DFT results

## Ga15IrSe40 (space group P1)
HSE06 results
theoretical bandgap energy: 1.85 eV

## Ba3WO6 (space group Fm-3m)
HSE06 results
theoretical minimum direct energy gap: 4.13 eV
theoretical electronic band gap E_g with SOC included: 4.08 eV

## ScFe6Sn6 (space group P6/mmm), (10-10) face
r²SCAN results
adsorption energy of intact CO2 (r²SCAN): -1.79 eV

## Ca3CrN4 (space group Pmn21)
HSE06 results
smallest vertical energy difference, up to 5 eV, between the electron band and the next band near the conduction band edge in HSE06: 0.02 eV

## Cu7Si (space group P-6m2)
r2SCAN+rVV10 results
E_form: -0.05 eV per atom

## SrCuF4 (space group I4/mcm)
a learned potential, on slabs that it relaxed and DFT didn't results
average surface energy of the equilibrium crystal shape from slabs relaxed with a machine-learned potential rather than DFT: 0.64 J/m²
percentage area of the dominant form in the equilibrium habit, from slabs optimised with a machine-learned interatomic potential and not DFT: 54 %
flatness of the Wulff construction from slabs optimized with a machine-learned interatomic potential and not with DFT: 1.04
elongation of the equilibrium crystal shape from slabs relaxed with a machine-learned potential rather than DFT: 1
sphericity of the equilibrium crystal shape from slabs relaxed with a machine-learning potential rather than DFT: 0.94

## Sc2PtSi3 (space group P21/m)
r²SCAN results
volumetric mass density: 6.31 g/cm3
formation energy with respect to competing phases: 73 meV atom⁻¹
cohesive energy of the solid: 5.48 eV per atom
density of states at the Fermi energy: 0.35 per eV per atom

## CaLaCu4 (space group Immm)
r²SCAN results
adsorption energy of H2O calculated with the r²SCAN functional: -0.73 eV
adsorption energy of NH3 calculated with the r²SCAN functional: -0.82 eV
ΔE_ad(H2O) − ΔE_ad(NH3) from DFT with r²SCAN: 0.094 eV

## NaBO2 (space group R-3c)
HSE06 results
theoretical bandgap energy: 6.04 eV

## defect chalcopyrite CdAl2Te4, (101) face
r2SCAN+rVV10 results
remark: may be polar
surface energy γ: 0.50 J/m²

## NaGeSbO5 (space group C2/c)
G0W0@r2SCAN, before the exciton results
theoretical E_g (G0W0, no excitonic correction): 5.00 eV

## Dy3Cd5 (space group Cmmm)
r²SCAN results
average formation energy E_f for a vacancy set: 1.07 eV

## 2H-WTe2
r2SCAN+D4 results
rigidity modulus: 30 GPa
Young's modulus: 72 GPa
measured: WTe2 (Pmn21): Young's modulus = 149.1 GPa (monolayer)

## Be15VO16 (space group P1)
r²SCAN results
theoretical bandgap energy: 1.41 eV

## SrAg6Sn2 (space group P4/mmm)
r²SCAN results
volumetric mass density: 8.13 g/cm3
formation energy with respect to competing phases: 37 meV atom⁻¹
cohesive energy of the solid: 3.01 eV per atom
density of states at the Fermi energy: 0.27 per eV per atom

## TlSc4Se3 (space group Cmmm), (201) surface
r²SCAN results
electron work function: 3.53 eV

## Cd3SiO5 (space group P4/nmm)
HSE06 results
theoretical minimum direct energy gap: 2.55 eV

## La3PtSi3 (space group Imm2)
r2SCAN+rVV10 results
remark: the magnetic order is undecided
total magnetic moment per atom: 0.09 μB/atom

## BaMgO2 (space group P3121)
HSE06 with spin-orbit coupling where it matters, over all directions results
electron effective mass m*: 0.45 m_e

## Mg4HfTa7N12 (space group P-31m)
r²SCAN results
rigidity modulus: 214 GPa
Young's modulus: 513 GPa

## AcBiO3 (space group P21/c)
r2SCAN+rVV10 results
cell volume per atom: 16.9 Å3/atom

## Bi4O3(BO3)2 (space group P21/c)
HSE06 results
theoretical minimum direct energy gap: 4.00 eV
theoretical electronic band gap E_g with SOC included: 3.53 eV
measured: band gap = 3.02 eV

## MgBeSi2P4 (space group I-4), (110) face
band alignment (HSE06, as a correction to r2SCAN+rVV10) results
remark: from the mean of two faces 0.8 eV apart
CBM energy above the H⁺/H₂ level at pH 7 (HSE06): 0.04 eV
band-edge overpotential for oxygen evolution χ(O₂) at pH 7 (HSE06): 0.69 eV
HSE06 limiting driving force for water splitting at pH 7 on the most stable surface: 0.04 eV

## GaAl2P3 (space group Cc), Be replacing Al (BeAl)
derived from HSE06 and from a hydrogen-like model (on r2SCAN's band mass) results
energy distance of the dopant acceptor level from the valence or conduction band edge, whichever is closer: 0.08 eV